## (11-20) ordered Sn0.5Ge0.25Si0.25 surface in R3m, rhombohedral, 4.3 Å film, hydrogen-capped
MACE-MPA-0 (machine-learned potential) results
surface energy relative to the bulk and H2 molecules: 0.275 J/m²

## Al2As2Cs2O7 in Imm2, orthorhombic
LAK results
remark: doubtful: it includes the strain energy of another functional's geometry
formation energy: -2.4 eV/atom

## InN4ScZr2 in R3m, rhombohedral, neutral indium on the zirconium site (InZr) (site 1 of 2), 32-atom cell
r²SCAN results
density of states within about 0.4 eV of the Fermi level: 0.164 states/eV per atom

## LaAsTe in Pnma, neutral La interstitial, 24-atom cell, from the pure elements
GGA-PBEsol results
formation energy: 2.0 eV

## (110) CN2Ti2Zr surface in I4mm, tetragonal, 4.4 Å film
GGA-PBEsol results
work function: 2.7 eV

## YSc2N3 in Pmmm, Mg substituting for Y, 1 in 4
SevenNet-0 (machine-learned potential) results
substitution energy: 2.0 eV

## (110) Si4TiW surface in F222, orthorhombic, 8.0 Å film
MACE-MPA-0 (machine-learned potential) results
surface energy: 2.4 J/m2

## RuW in P-6m2, hexagonal
GGA-PBEsol results
lattice constant a: 2.755 Å
lattice constant c: 4.423 Å

## (100) ordered AlP0.6As0.4 surface in Imm2, orthorhombic, 7.9 Å film
vdW-DF-cx results
electron affinity: 4.4 eV

## (001) orthorhombic platinum silicide surface in Pnma, orthorhombic, 14.9 Å film
GGA-PBE results
mean distance to the nearest neighbour: 2.425 Å
distance between the film's outermost nuclei: 13.98 Å
shortest distance between two atoms: 2.377 Å

## Co2NiRuSi8 in I4/mmm
SCAN results
remark: doubtful: it includes the strain energy of another functional's geometry
formation energy: -0.4 eV/atom

## TiSe in Pnma, (001) surface, 12.3 Å film
r²SCAN results
density of states within about 0.2 eV of the Fermi level: 1.056 states/eV per atom